{"compound": "ZrNBr", "space_group": "R3̄m", "system": "two-dimensional structure, 1 layer", "method": "PBE+D3(BJ)", "mean electron effective mass [m_e]": 0.58}
{"compound": "InW₃", "space_group": "Fm3̄m", "method": "PET-OMat-S (machine-learned potential)", "shear modulus (Hill average) [GPa]": 37.02, "Young's modulus (Hill average) [GPa]": 105.3, "highest zone-centre vibration of the computed cell [cm⁻¹]": 197.8, "Poisson's ratio (Hill average)": 0.422}
{"compound": "α-CaH₂", "system": "yttrium-for-calcium substitution, 1 in 8", "method": "r²SCAN", "lattice constant a [Å]": 5.849, "lattice constant b [Å]": 3.572, "lattice constant c [Å]": 6.757, "mean distance from the doped site to its 9 nearest neighbours [Å]": 2.287, "change in volume per atom [%]": -0.616}
{"compound": "ordered Hf₀.₈Zr₀.₂N", "space_group": "C2/m", "method": "r²SCAN", "density of states within about 0.4 eV of the Fermi level [states/eV per atom]": 0.297}
{"compound": "Na₄MgTe₂Cl₂", "space_group": "I4/mmm", "method": "PET-OMat-S+D3(BJ) (machine-learned potential)", "elastic constant C44 [GPa]": 13.58, "Poisson's ratio (Hill average)": 0.262, "longitudinal speed of sound in a polycrystal [km/s]": 4.106, "transverse speed of sound in a polycrystal [km/s]": 2.332, "elastic Debye temperature [K]": 265.0}
{"compound": "Ca4Si5Ge3", "space_group": "R3m", "method": "GGA-PBEsol", "density of states within about 0.4 eV of the Fermi level [states/eV per atom]": 0.269, "energy of mixing from CaSi2 and CaGe2 in the R-3m structure [meV/atom]": 11.25}
{"compound": "Zn₄SnGe₃O₁₂", "space_group": "Cm", "method": "GGA-PBE", "remark": "doubtful: the cell and its end members may not have kept one structure", "energy of mixing from ZnGeO3 and ZnSnO3 in the Ibam structure [meV/atom]": 4.218}
{"compound": "InAlO3", "space_group": "C2/m", "method": "GGA-PBEsol", "density [g/cm³]": 5.325, "mean distance to the nearest neighbour [Å]": 1.843, "lattice constant a [Å]": 12.84, "lattice constant b [Å]": 3.172, "lattice constant c [Å]": 5.926, "β of the conventional cell [°]": 101.2}
{"compound": "Li3As", "space_group": "P6/mmm", "system": "neutral As vacancy, 32-atom cell", "method": "GGA-PBE", "remark": "doubtful: the moment doesn't fit the electron count, so bands are partly filled on this k-mesh", "net spin moment of the cell [μB]": 0.888, "largest spin moment on one atom [μB]": 0.012}
{"compound": "InAlGaN₃", "space_group": "Cm", "method": "GGA-PBE", "density [g/cm³]": 5.527, "mean distance to the nearest neighbour [Å]": 1.962, "lattice constant a [Å]": 12.12, "lattice constant b [Å]": 3.293, "lattice constant c [Å]": 7.905, "β of the conventional cell [°]": 105.1}
{"compound": "Hg₇Se₂Te₅", "space_group": "Cm", "method": "MACE-MPA-0+D3(BJ) (machine-learned potential)", "volume [Å³/atom]": 33.7}
{"compound": "Mg₂H₂O₃", "space_group": "P3̄m1", "system": "two-dimensional structure, 3 layers", "method": "r²SCAN", "ionization energy [eV]": 4.02}